Computed values

* the reaction C2H5* → CH3* + CH2* on Al-terminated D023-ZrAl3(110): harmonic transition-state theory on rev-vdW-DF2 (remark: this method missed its lab check on barriers) base-10 logarithm of the forward reaction rate constant in s⁻¹ at 200 °C -4.9, base-10 logarithm of the forward reaction rate constant in s⁻¹ at 300 °C -1.7, base-10 logarithm of the forward reaction rate constant in s⁻¹ at 400 °C 0.5, lg(k_rev/s⁻¹) at 300 °C, site-normalised, unit coverages -5.3
* amorphous In-Ga oxide (In:Ga = 1:2), In atom (bonded to 6 O; 2.78 Å from the defect) at interstitial H (charge +1; as a hydroxyl; nearest metals Ga at 2.3 Å, Ga at 2.4 Å, In at 2.8 Å, Ga at 3.0 Å and Ga at 3.0 Å): HSE06 on r2SCAN geometries (remark: such values missed their lab check, which had only other elements; a learned potential made the glass) ¹¹⁵In quadrupole coupling C_Q (eQV_zz/h) 236 MHz
* Si-I, Te-Ge pair (Te_Si–Ge_Si), charge 0, atom: Te with 3 Si at 2.63 to 2.66 Å and 1 Ge at 2.76 Å, part of the defect: r2SCAN ΔSCF (remark: such values missed their lab check, which had only other elements; one k-point can split like atoms by about 0.3 eV; less sure, as charge may have moved towards the hole) Te 3d BE shift referenced to the tellurium-on-silicon defect with charge +2 -1.29 eV, Te 3d XPS shift due to final-state effects (referenced to tellurium substituting for silicon in the +2 charge state) -0.18 eV
* (111) face of bare aluminum, ordered monolayer of the phosphonic acid C12H11O3P (R-PO(OH)2 → RPO3H* + ½ H2, R = biphenyl-4-yl): r2SCAN+rVV10 on rev-vdW-DF2 geometries (remark: this kind of calculation missed its lab check; at one density or more, a proton has passed between the heads, so the equation gives their average form) packing density with the lowest energy per molecule among 3.63, 4.15 and 4.84 3.63 molecules/nm²
* CaTiO3 perovskite, 2 Ca replaced by K and 2 Ti replaced by Nb, 8 formula units, stress-free SQS, single configuration, sp. gr. Cc, pseudocubic c ≥ b ≥ a: r2SCAN+rVV10 (remark: not checked against measurements) lattice parameter a 3.854 Å, unit-cell dimension b 3.854 Å, unit cell parameter c 3.895 Å, cell volume per formula unit 57.87 Å³
* bare CaO(100), reaction Ca(tfac)* + Htfac(g) → Ca(tfac)2* + H* (on O) (tfac = trifluoroacetylacetonate) at a top Ca atom (originally bonded to 5 O), 1.37 nm² cell: RPBE//r2SCAN+rVV10 (remark: not checked against measurements) ΔE_uptake of the ligand -1.20 eV
* gas-phase protonolysis Al(CH3CH(CH3)O)(CH3)2 + CH3CH2OH → Al(CH3CH2O)(CH3)2 + CH3CH(CH3)OH: ωB97X-D3(BJ) internuclear separation of the reacting Al–O bond in the first reactant 1.70 Å, Mayer bond order of the first reactant's reacting aluminum–oxygen bond 1.14, net charge on the Al atom in reactant 1 by Hirshfeld partitioning 0.61 e, d(H–O) of the reacting bond in the second reactant 0.96 Å, MBO(H–O) for the reacting bond in the second reactant 0.98
* fully dehydroxylated α-quartz SiO2(0001) (siloxane-terminated), gain peak (mostly the antisymmetric deformation of CH3 bonded to N; the higher in wavenumber of 2 such) in the infrared difference spectrum (after less before, reacting groups only, field normal to the surface, 20 cm-1 line width) of the step SiMe3(NMe2) → SiMe3* + NMe2*, 1.4 nm² surface cell: r2SCAN+rVV10 (remark: such values missed their lab check in r2SCAN+rVV10; the product may have lower forms) ν̃_harm 1518 1/cm
* La2Si2O7 glass, reaction Si-O + CH3OH → Si-OCH3 + H-O of one molecule with one Si-O bond, attack at the Si of one SiO4 unit, 1.66 Å bond taken as typical, leaving O shared by 2 Si with a bridging angle of 118°: r2SCAN+rVV10 (remark: barely checked against measurements; a learned potential made the glass; other bonds change too; probably about 0.2 eV too low, to judge by coupled cluster on molecules; the search is unsure in glasses with a metal) relative TS energy ΔE_TS (w.r.t. the gas-phase reactant and guest-free glass) 2.50 eV
* (001) facet of SnF4, reaction Sn* + 4 F* + 4 Ga(NMe2)3(g) → Sn vacancy + Sn(NMe2)4(g) + 4 GaF(NMe2)2(g) at a top Sn atom (originally bonded to 6 F), 1.65 nm² supercell: HSE06-D3(BJ)//r2SCAN+rVV10 (remark: r2SCAN+rVV10 missed its lab check on which materials etch) energy change of the overall reaction per etched atom 3.34 eV
* amorphous In-Zn oxide (In:Zn = 1:3), O atom (bonded to 2 In and 1 Zn; 3.26 Å from the defect) at an O vacancy holding one H (charge -1; as H on metal; the missing O was bonded to 3 In and 1 Zn; nearest metals Zn at 1.8 Å, In at 1.9 Å, Zn at 2.0 Å, In at 2.8 Å and In at 3.7 Å): HSE06 on r2SCAN geometries (remark: such values missed their lab check; a learned potential made the glass; it may ionize in a larger cell; metals trap two of the electrons, and in HSE06 such forms are almost never as stable as charge +1; includes a lasting rearrangement of the glass; the sign means little, as η is near 1) ¹⁷O QCC (C_Q) 2.69 MHz
* O vacancy in amorphous In-Ga-Sn-Zn oxide (In:Ga:Sn:Zn = 2:1:1:2): r2SCAN (remark: a learned potential made the glass; not checked against measurements) inter-site standard deviation of the lowest single-step vacancy migration energy, charge +2 0.33 eV
* bulk MnCl2 (R-3m), etch reaction MnCl2(s) + 2 SMe2(g) → MnCl2(SMe2)2(g): HSE06-D3(BJ)//r2SCAN+rVV10 (remark: only r2SCAN+rVV10 has a lab check's verdict) energy change of the overall reaction per etched atom 0.58 eV
* additional S atom in a-W2N, ensemble average over cells, no zero-point contribution: RPBE on rescaled r2SCAN geometries (remark: not checked against measurements; a site's energy may be too low, if the glass itself settled; a cell of the glass isn't fully settled; a most stable site has a host atom moved to another place, and a lower one may have been missed; the glass itself settled at a site, which makes this unsure; a learned potential made the glass) incorporation energy per atom at the most stable site (triplet S2 gas reference) -1.29 eV
* hydroxyl-covered α-phase Al2O3(0001), terminal OH 5.1 nm⁻², bridging OH 5.1 nm⁻², etch step *Al + *OH + HBr(g) → *Al-Br + H2O(g) (HBr turning OH into H2O), cell area 1.37 nm²: rev-vdW-DF2//r2SCAN+rVV10 (remark: not checked against measurements; a better way to the gas may need less; other bonds change too) E_des of the gaseous product 0.93 eV
* cleavage of Si-O in Si(CH2OH)(OH)2-OSiH3(aq) under acid hydrolysis by H3O⁺, cluster model of a low-k dielectric film or silane monolayer, 3 additional explicit water molecules, 1 M etchant, associative mechanism: LC-ωPBE-D3(BJ)/SMD//B3LYP-D4 (remark: this method missed its lab check; in ωB97M-V/SMD it lies below a neighboring minimum, so is no barrier from that side; probably too high, as the hydronium must stay beside the bond) ΔG(separated reactants → TS1) for Si-O formation with 2 H transfers at 25 °C 78.0 kJ/mol, Gibbs energy of the Si–O cleavage/H-transfer transition state TS2 at 25 °C relative to the reactants at infinite separation 76.5 kJ/mol
* B2H6 adsorbed on the clean m-HfO2(001) surface, not dissociated, surface concentration 0.95E14 cm-2: r2SCAN+rVV10 (remark: the surface is metastable, as it has a lower form; at best metastable, as a reacted form is lower in r2SCAN+rVV10; a bond of the surface opens) net Bader charge of the adsorbate 0.03 e, adsorption-induced vacuum level shift -0.37 eV
* Hf-O bond of Hf(OH)3-OZr(OH)3 (model cluster of doped or mixed HfO2) cleaved in water by HF, 3 additional explicit water molecules, 1 M etchant, pathway in which the metal first binds the incoming group: LC-ωPBE-D3(BJ)/SMD//B3LYP-D4 (remark: this method missed its lab check; the change with temperature is unreliable; the metal has fewer neighbors than in many solids, so may react far more easily than its film; the metal may hold too few waters; ωB97M-V's barriers on metals are below measured ones; forms with a further bridge, which can be much lower, were left out) lg(k/s⁻¹) per bond from Eyring theory at 80 °C and c(etchant) = 1 mol/L 5.0
* substrate-free GeO2 film (tetragonal rutile, P42/mnm) with (101) orientation and 6 layers of cations, 2×1 in-plane cell, uptake of 2 NH3 per face per 46 Å²: r2SCAN+rVV10 (remark: not checked against measurements) mean nearest-neighbor cation–anion distance in cation layer 1 from the surface (two-face average) 1.883 Å, mean nearest-neighbor cation–anion distance in cation layer 2 from the surface (two-face average) 1.887 Å, mean nearest-neighbor cation–anion distance in cation layer 3 from the surface (two-face average) 1.888 Å
* SiO adsorbed on a silicon-terminated Mo3Si(110) slab precovered with 11.8 oxygen atoms per nm², supercell area of 1.35 nm²: rev-vdW-DF2 (remark: the surface itself rearranges; the layer rearranges into a higher form than its reference, and a lower one may exist; the layer has a lower arrangement that the search missed) net Bader charge of the adsorbate -0.80 e, work-function difference between the surface with and without the adsorbate 0.07 eV, highest-frequency harmonic mode of the adsorbate 707 1/cm
* the aqueous cleavage of the Hf-N bond of Hf(NH2)3-NHHf(NH2)3 (a cluster model of a nitrogen-rich nitride of Hf) by HF2⁻, 3 further explicit waters, etchant at 1 mol/L, a path on which the metal first binds the new group: PBE0-D3(BJ)/SMD//B3LYP-D4 (remark: this method missed its lab check; the metal has fewer neighbors than in many solids, so may react far more easily than its film; the metal may hold too few waters; ωB97M-V's barriers on metals are below measured ones; forms with a further bridge, which can be much lower, were left out) Gibbs energy of activation at 25 °C taken as the largest increase from the reactants or any preceding minimum 42.1 kJ/mol, lg(k/s⁻¹) per bond from Eyring theory at 25 °C and c(etchant) = 1 mol/L 5.4
* elementary step SiH2I2* → SiH2I* + I* on CoSi(100) (Co/Si termination, CO precoverage 3.4 nm⁻²), supercell area of 1.17 nm²: r2SCAN+rVV10//rev-vdW-DF2 (remark: the same calculation in rev-vdW-DF2 missed its lab check on clean surfaces' barriers; the slab's lower magnetic state isn't used) reverse barrier height, E_b,rev, from products at infinite separation on the surface 1.35 eV, E_TS relative to the gas-phase reactant -2.13 eV, ΔE_TS relative to the clean surface (gas-phase reference for both) 0.46 eV
* am-InGaZnO4 with a surface OH concentration of 6.9 per nm², O atom (in C8H19N2OW; bonded to H and W; accepting an H bond from O) of the adsorbed product of the step O-W(NtBu)2(NMe2)* + H2O → O-W(NtBu)2(OH)* + HNMe2 (earlier: W(NtBu)2(NMe2)2 binds at O-H and loses NMe2 as HNMe2), θ = 0.86 nm⁻²: HSE06 ΔSCF on r2SCAN+rVV10 geometries (remark: its lab check passed, but had no case like this; one small patch, and a learned potential made the glass; the surface is metastable, as it has a lower form; the product may have lower forms) O 1s binding energy (referenced to the vacuum level of the adsorbate-free surface, calibrated to one measured line) 536.61 eV, O 1s core-level shift with respect to the substrate line 2.08 eV
* MgO(111) fluorinated to 13.1 bridging F per nm², then loaded with 8.7 adsorbed HF per nm², 0.92 nm² supercell: r2SCAN+rVV10 (remark: a rebuilt layer, which a real surface needn't reach; from a provisional projection) average ICOHP between added F and its bonded Mg neighbors (4 in all, at least one more than 0.6 Å above it) -1.03 eV, mean ICOBI per F–Mg bond for added F coordinated to 4 Mg and lying more than 0.6 Å below at least one of them 0.08
* Si4O5N2 on (001) silicon, Si dangling bond (backed by two N and one O) with added Cl (charge 0; 2.3 Å into the amorphous Si4O5N2 from the interface; nearest its centre are Cl at 1.0 Å, Si at 1.0 Å and O at 2.0 Å) in a stack: PBEsol on HSE06 geometries (remark: atoms' shifts narrowly missed their lab check; one small model of the interface) defect-induced Si 2p BE shift in the initial-state approximation (one atom, 1.0 Å from the defect center) 0.76 eV, defect-induced O 1s BE shift in the initial-state approximation (one atom, 2.0 Å from the defect center) -0.02 eV, defect-induced N 1s BE shift in the initial-state approximation (one atom, 2.3 Å from the defect center) 0.05 eV, defect-induced N 1s BE shift in the initial-state approximation (one atom, 2.4 Å from the defect center) 0.18 eV, defect-induced O 1s BE shift in the initial-state approximation (one atom, 2.8 Å from the defect center) 0.02 eV, defect-induced Si 2p XPS binding energy shift in the initial-state approximation, averaged over 2 atoms located 3.2 Å from the center of the defect 0.04 eV
* gaseous AlH(OtBu), name: (tert-butoxo)hydridoaluminium: G0W0@ωB97X-D3(BJ)//ωB97X-D3(BJ) (remark: not checked against measurements) ionisation energy of occupied level 7, counted from the highest, degenerate levels grouped 13.3 eV, ionisation energy of occupied level 8, counted from the highest, degenerate levels grouped 13.7 eV, ionisation energy of occupied level 9, counted from the highest, degenerate levels grouped 13.8 eV, ionisation energy of occupied level 10, counted from the highest, degenerate levels grouped 14.2 eV, ionisation energy of occupied level 11, counted from the highest, degenerate levels grouped 15.6 eV, ionisation energy of occupied level 12, counted from the highest, degenerate levels grouped 16.2 eV
* gas-phase ion-pair formation e⁻ + Zr(NMe2)(OH)3 → Zr(NMe2)(OH)2⁺ + OH⁻ + e⁻: CCSD(T)//ωB97X-D3(BJ) (remark: not checked against measurements) thermodynamic energy threshold E_thr at 0 K 9.48 eV
* ZnTe (F-43m, No. 216), P-Cl pair (P_Te–Cl_Te), charge 0, Cs symmetry, local vibrational mode: the 9th highest of 9, mostly of atoms other than the defect's P and Cl, in a phonon gap: r2SCAN kinetic energy distribution (KED) fraction for one zinc atom 2.34 Å from the defect's phosphorus 0.44, normalized kinetic energy distribution (KED) weight of the Te atom contributing most to the mode out of 3 nearby 0.15, mode kinetic energy fraction on the 2nd-largest contributor of 3 nearby Te atoms 0.12, mode KE fraction on one Zn at 2.33 Å from defect P (higher of 2 values) 0.06, mode kinetic energy fraction on the 3rd-largest contributor of 3 nearby Te atoms 0.03, squared amplitude of the normalised mass-weighted eigenvector on a Zn atom 2.33 Å from the defect P, smaller of 2 such values 0.02
* HF2⁻-mediated Si–O bond scission in the SiO2 model cluster Si(OH)2F-OSiH3 in water, no additional explicit waters, 1 M etchant, associative pathway: PBE0-D3(BJ)/SMD//B3LYP-D4 (remark: this method missed its lab check; with so few waters the separated reactants lie too high, so the etchant seems too reactive) ΔG_RC relative to isolated reactants (T = 25 °C) -12.9 kJ/mol, ΔG_TS1 relative to the sum of the isolated reactants (Si–F bond making, T = 25 °C) 13.7 kJ/mol, relative Gibbs energy of the intermediate adduct (25 °C, separated reactants taken as zero) -2.8 kJ/mol, Gibbs energy of the Si–O cleavage/H-transfer transition state TS2 at 25 °C relative to the reactants at infinite separation 28.1 kJ/mol, Gibbs free energy of the product complex relative to the separated reactants at 25 °C -17.4 kJ/mol
* zinc-blende SiGe, Fe dopant on a Si site, an ordered alloy, charge -2, spin 2, about Td symmetry, nucleus: Fe with 4 Ge at 2.43 Å, part of the defect and with the most spin: r2SCAN on HSE06 geometries (remark: transition-metal guests' couplings missed their lab check; the orbital term is left out, and may be large) ⁵⁷Fe isotropic HFC constant -1.31 MHz, ⁵⁷Fe dipolar hyperfine parameter A_dip (A∥ = A_iso + 2A_dip) 0.00 MHz
* the aqueous cleavage of the Si-O bond of Si(OH)2F-OSi(OH)3 (a cluster model of SiO2) by HF2⁻, 4 further explicit waters, etchant at 1 mol/L, associative path: ωB97M-V/C-PCM//B3LYP-D4 (remark: this method missed its lab check; the vibrations don't confirm a saddle) Gibbs energy of the Si–O cleavage/H-transfer transition state TS2 at 25 °C relative to the reactants at infinite separation 24.7 kJ/mol
* Si–O bond-breaking reaction of the HF2⁻ anion with the aluminum silicate cluster Si(OH)3-OAl(OH)2(H2O) in water, 3 additional explicit water molecules, 1 M etchant, associative mechanism: ωB97M-V/C-PCM//B3LYP-D4 (remark: this method missed its lab check; the metal has fewer neighbors than in many solids, so may react far more easily than its film; the metal may hold too few waters; forms with a further bridge, which can be much lower, were left out) Gibbs energy of activation at 25 °C taken as the largest increase from the reactants or any preceding minimum 56.4 kJ/mol, lg(k/s⁻¹) per bond from Eyring theory at 25 °C and c(etchant) = 1 mol/L 2.9